Simulation summary

* Br* + SiH$_{4}$* → HBr* + SiH$_{3}$* on Si-terminated TaSi$_{2}$(10-12): rev-vdW-DF2 (remark: not checked against measurements) energy of reaction with all species adsorbed separately 1.12 eV
* alpha-quartz silica, substitutional C impurity at the O site, charge -1, spin 1/2, about C1 symmetry, nucleus: O with 2 Si at 1.59 to 1.64 Å, 2.81 Å from the atom with the most spin: DD-PBE0 on HSE06 geometries isotropic ¹⁷O HFCC -5.59 MHz, anisotropic ¹⁷O hyperfine coupling constant b (A∥ = a + 2b) -1.11 MHz, ¹⁷O quadrupole coupling constant -5.32 MHz, local spin population from Voronoi analysis 0.006 electrons
* one adsorbed Si atom on the bare (100) surface of TiN: RPBE (remark: not checked against measurements) energy of adsorption from the free atom (negative for stable adsorption) -3.443 eV
* single Zr atom on unsupported 1H-phase MoS$_{2}$ monolayer with one substitutional O at an upper-face S site: RPBE on r2SCAN+rVV10 geometries (remark: the same calculation in r2SCAN+rVV10 missed its lab check) relative energy of the permeation transition state (reference: isolated atom) -0.36 eV, energy relative to an adatom on the pristine sheet at the transition state for passing through 2.16 eV
* reaction CuCl(NH$_{2}$)(g) → CuCl(g) + NH$_{2}$(g): ωB97M-V//ωB97X-D3(BJ) (remark: not checked against measurements; the double hybrid and the other functionals disagree) bond dissociation energy (BDE) at 0 K 2.27 eV
* the gas-phase ligand exchange IrCl3 + Si2H6 → IrHCl2 + SiH3SiH2Cl: transition-state theory with Eckart tunneling on PBE0-D3(BJ)//ωB97X-D3(BJ) (remark: not checked against measurements; in ωB97M-V at 300 °C it's limited by collisions, so only an upper bound; overstated, as the saddle lies below the reactants; strong spin-orbit coupling is left out) log10 of the bimolecular rate constant in cm³/(molecule·s) at 100 °C (high-pressure limit) -9.5, log10 of the bimolecular rate constant in cm³/(molecule·s) at 200 °C (high-pressure limit) -9.5, log10 of the bimolecular rate constant in cm³/(molecule·s) at 300 °C (high-pressure limit) -9.4, log10 of the bimolecular rate constant in cm³/(molecule·s) at 400 °C (high-pressure limit) -9.4
* W (110), bare, H2O adsorbed on a full inhibitor layer of pyridine (bound by pyridine → C5H4N* + ½ H2; 4.7 per nm²), 1.48 nm² supercell: rev-vdW-DF2//r2SCAN+rVV10 (remark: r2SCAN+rVV10 missed its lab check on layers' densities and losses) energy change on adsorption of the intact molecule (negative if bound) -0.21 eV
* ZrO$_{2}$ in the tetragonal P42/nmc structure with Mg replacing 3.12% of the cations, charge-balanced by vacancies on 1.56% of the O sites, coherent with the (001) plane of the polar phase at -3% biaxial strain, in its own most stable orientation, one SQS supercell (Zr$_{31}$MgO$_{63}$): r2SCAN (remark: the same calculation in r2SCAN+rVV10 missed its lab check) energy above the polar Pca2_1 film -14.1 meV per formula unit
* bare W(110) versus amorphous SiO2 with 4.1 OH per nm², initial uptake of bis(cyclopentadienyl)dimethylhafnium after the inhibitor (dimethylamino)trimethylsilane (100 Pa; a layer with a one-molecule gap in each cell wherever it stays), precursor at 10 Pa: transition-state theory on optB88-vdW//r2SCAN+rVV10 (no better than guessing on published processes) (remark: r2SCAN+rVV10 missed its lab check on sticking probabilities; first steps on ideal surfaces, not a film's selectivity; one patch of a glass that a learned potential made; the slab has a lower form; this approach missed its lab check on selectivity; uptake on SiO2 is rough; uptake on W(110) may be too high) orders of magnitude by which uptake on W(110) is faster than on SiO$_{2}$ at 150 °C 7.5
* the reaction CH3N(CH2)NH2* → CH3NCH2* + NH2* on Mo(110): optB88-vdW//rev-vdW-DF2 (remark: not checked against measurements) energy of reaction with all species adsorbed separately -2.37 eV
* Cu (111), bare, (diisopropylamino)silane adsorbed on a full inhibitor layer of butanethiol (bound by BuSH → C4H9S* + ½ H2; 6.1 per nm²), at a gas pressure of 10 Pa, in a 1.48 nm² simulation cell: transition-state theory on optB88-vdW//r2SCAN+rVV10 (remark: not checked against measurements; with estimated vibrations) log10 θ$_{eq}$ of the intact molecule at 250 °C, neglecting reactions -9.2
* gas-phase protolysis Mo(CH2CHCH2)Cp(CO)2 + HCl → Mo(CH2CHCH2)Cl(CO)2 + CpH: PW6B95-D3(BJ)//ωB97X-D3(BJ) (remark: the same calculation in ωB97M-V missed its lab check on activation energies; the saddle lies below the separated products) activation enthalpy at 298 K relative to the separated reactants on the singlet surface 116.7 kJ/mol
* CH$_{2}$CHCH adsorbed on the Al/Ni-terminated NiAl(110) surface: r2SCAN+rVV10//rev-vdW-DF2 (remark: the same calculation in rev-vdW-DF2 missed its lab check) reaction energy of formation from gaseous CH$_{4}$ and gaseous H$_{2}$ 3.58 eV
* the reaction Al(CH3CH(CH2)CH3)2(CH3O)* → Al(CH3CH(CH2)CH3)(CH3O)* + CH3CH(CH2)CH3* on Al-terminated Al3Ta(110): optB88-vdW//rev-vdW-DF2 (remark: this method puts whole depositions too far uphill; a bond is so stretched that an adsorbate may be little more than its pieces) energy of reaction with all species adsorbed separately 0.21 eV
* amorphous Si3N4 with 4.3 F and 4.3 NH per nm², HfCl4 adsorbed, 1.16 nm² cell: transition-state theory on rev-vdW-DF2//r2SCAN+rVV10 (remark: not checked against measurements; one patch of a glass that a learned potential made; the slab has a lower form) Arrhenius E$_{des}$ for intact molecular desorption at 250 °C 0.68 eV, log10 of the molecular desorption rate constant in s⁻¹ at 150 °C 8.7, log10 of the molecular desorption rate constant in s⁻¹ at 250 °C 10.2, log10 of the molecular desorption rate constant in s⁻¹ at 350 °C 11.3, log10 of the molecular desorption rate constant in s⁻¹ at 450 °C 12.0
* polar orthorhombic (Pca21) HfO$_{2}$ with Sn on 6.25% of the cation sites, 0 GPa, Hf$_{30}$Sn$_{2}$O$_{64}$ quasirandom supercell, single configuration, single domain, 1-axis on the long axis, 3-axis on the polarization vector as defined from cubic fluorite: PBEsol (remark: not checked against measurements) d33 -2.4 pm/V, d31 -4.0 pm/V, d32 -1.6 pm/V, d15 -3.5 pm/V, d24 6.6 pm/V, d$_{33}$,f of a substrate-clamped film along the c axis -4.01 pm/V
* the gas-phase dissociation C6H6 → Ph + H, parent molecule: benzene: r2SCAN-D4//ωB97X-D3(BJ) (remark: not checked against measurements) bond dissociation energy (BDE) at 0 K 4.56 eV
* fluorinated MgO(111) with 13.1 bridging F atoms per nm², in which 3.3 O atoms per nm² are then each replaced by 2 F, reaction O(surface) + 2 HF(g) → 2 F(surface) + H2O(g), 0.92 nm² surface cell: rev-vdW-DF2//r2SCAN+rVV10 (remark: not checked against measurements; a rebuilt layer, which a real surface needn't reach) mean energy change of the reaction on going from zero to this coverage -1.34 eV, average ΔE of reaction over the coverage range from 2.2 per nm² to the present coverage -2.23 eV
* ZnO (zinc oxide), substitutional Ir impurity at the Zn site: DD-RSH-CAM E$_{ZPL}$ (electron capture, initial charge +3) 2.40 eV, lattice reorganization energy λ (e⁻ capture, initial q = +3) 1.27 eV, mean phonon energy ħω for electron capture at q = +3 83 meV, lower limit on the Huang–Rhys factor for electron capture by a center of charge +3 15.3, classical barrier for nonradiative electron capture in the +3 charge state 0.25 eV, vertical emission energy for radiative electron capture by the +3 state 1.13 eV
* clean, 2×1-reconstructed (001) face of silicon, band of the symmetric Si-Cl stretch of Cl bonded to Si (one mode per cell) at the reacting site after the step SiH2Cl2(g) → SiHCl2* + H* (at neighbouring atoms of two dimers in one row (bare Ge and bare Ge)), cell area 2.4 nm²: rev-vdW-DF2 (remark: not checked against measurements; the product may have lower forms) out-of-plane IR intensity per cell 12 km/mol
* RuO$_{2}$ on Ru(0001): rev-vdW-DF2 (remark: this method missed its lab check on binding energies) harmonic Gibbs free energy of adsorption at 10 Pa and 200 °C -3.63 eV, harmonic Gibbs free energy of adsorption at 10 Pa and 300 °C -3.35 eV, harmonic Gibbs free energy of adsorption at 10 Pa and 400 °C -3.08 eV
* perovskite SrHfO$_{3}$ with 1 Al_Hf and 1 Nb_Hf substitutions in 8 formula units, lowest arrangement found, stress-free, space group P-1, pseudocubic axes a ≤ b ≤ c, single domain at 0 K and fixed strain: LDA (remark: not checked against measurements) ΔD/(ε$_{0}$ ΔE) along c between E = ±1 MV/cm 39.2, ΔP$_{c}$ at 1 MV/cm 3.38 μC/cm², energy storage density at 1 MV/cm along c 1.68 J/cm³
* monoclinic hafnium oxide, substitutional Ca impurity at the Hf site, overall spin moment 1 μB when the defect charge is -1, 0 μB when it is -2: DD-r2SCAN (remark: one charge is never the lowest (negative U); the host also self-traps holes; such values missed their lab check) vertical hole photoionization energy of the defect in charge state -1 2.81 eV
* H interstitial defect near the Al$_{2}$O$_{3}$–Al$_{0.25}$Ga$_{0.75}$N(0001) interface, 1.2 Å into the amorphous Al2O3 from interface 1, the Ga face, (0001), of Al0.25Ga0.75N against Al2O3, bonded to 1 O at charge +1, bonded to 1 Al at charge -1, Fermi level at the VBM of Al0.25Ga0.75N, against H2 molecules: r2SCAN (remark: one site in one model; not checked against measurements) ΔE$_{f}$, charge state +1 -1.68 eV